Boron incorporated on the beryllium sublattice in tetragonal BeTeO4 [I-4] (1 in 5) was studied in MACE-MPA-0 (machine-learned potential), where its substitution energy E_sub equals -0.1 eV.